Calculated properties

| Compound | Space group | Method | Result |
|---|---|---|---|
| Zn9Au2Ca | I4_1/amd | DFT-r2SCAN | Ca 3d partial density of states at the Fermi level per eV per Ca atom 0.64; Au 5d partial density of states at the Fermi level per eV per Au atom 0.055; Zn 3d partial density of states at the Fermi level per eV per Zn atom 0.006 |
| CrRb2Se2 | Ibam | r2SCAN+rVV10 | total magnetic moment per atom 0.00 μB per atom |
| ScNb4S8 | P63/mmc | DFT-HSE06 | calculated E_gap 0.00 eV |
| LaSe2 | Pma2 | r2SCAN+rVV10 | E_above_hull 7 meV atom⁻¹; atomization energy per atom 5.25 eV/atom; crystallographic density D_x 6.35 g/cm³ |
| In5Ti2Zr | I4/mmm | DFT-r2SCAN | volume dependence of the magnetic moment, ∂ln m/∂ln V 9.72; bulk modulus −V(∂P/∂V) 91.8 GPa |
| Mg2KCs3Cl8 | P-3m1 | DFT-HSE06 | calculated E_gap 6.43 eV |
| RhNbTiHf | P4mm | DFT-r2SCAN | volume-specific absorption cross-section σ_abs/V of a small sphere in H₂O (400–700 nm) 15 μm²/μm³; volume-specific absorption cross-section σ_abs/V of a small sphere in H₂O (700–1350 nm) 3.7 μm²/μm³ |
| BaCu3Ga2 | C2/m | DFT-r2SCAN | spectral reflectance R(λ) at 450 nm 50 %; spectral reflectance R(λ) at 550 nm 56 %; spectral reflectance R(λ) at 633 nm 61 %; spectral reflectance R(λ) at 650 nm 62 % |